Computed values

| crystal | symmetry | system | theory | remark | result |
|---|---|---|---|---|---|
| ZnHgMg2Te4 | I-42m | - | GGA-PBEsol | - | volume 32.2 A^3/atom |
| CuBSSe | Cc | - | r²SCAN | without LO-TO splitting | highest-frequency Γ mode without LO–TO splitting 630 cm-1 |
| SnMg2GeAs2P2 | C2 | - | HSE | doubtful: it includes the strain energy of another functional's geometry | mixing enthalpy with respect to I-4 Mg2SnGeP4 and I-4 Mg2SnGeAs4 4.363 meV/atom |
| Pd3W | I4/mmm | at a pressure of 10 GPa | HSE | - | lowest optical phonon frequency at Γ (imaginary shown as negative) 134.2 cm-1 |